With DFT (r2SCAN), we obtain for the (111) face of iron pyrite (FeS₂) (terminated by 3 S, with S beneath, from the bulk band edges) an ionisation energy of 6.5 eV.
Calculations on Ba₂BiCu₂S₅ (010) (C2/m) (Ba₂BiCu₂S₅-terminated, with Ba₂BiCu₂S₅ beneath) with DFT (r2SCAN) yield a mean of the two principal surface stresses (tension positive) of 0.6 N/m.